Ru at the Σ3 (111)[1-10] STGB in bcc W (substituting for W, 2.87 solute atoms per nm²) was studied in LAK + Landauer transport (remark: the same calculation in r2SCAN missed its lab check on pure metals' clean boundaries; the functionals differ widely on the added resistance; may not be converged), where its excess specific resistance relative to the clean boundary equals 0.13 fΩ m², its ASR (area-specific resistance) equals 1.80 fΩ m², its mean electron reflectance equals 57.0 % and its Landauer conductance per unit cross-sectional area equals 0.3163 ×10¹⁵ S/m². Within r2SCAN + Landauer transport, Mg at the Σ9 (221)[1-10] symmetric tilt grain boundary in bcc Mo (substituting for Mo, 1.12 solute atoms per nm²) (remark: this method missed its lab check on pure metals' clean boundaries; may not be converged) is found to have an excess specific resistance relative to the clean boundary of 0.006 fΩ m², an ASR (area-specific resistance) of 0.899 fΩ m², a mean electron reflectance of 51.8 % and a Landauer conductance per unit cross-sectional area of 0.5763 ×10¹⁵ S/m².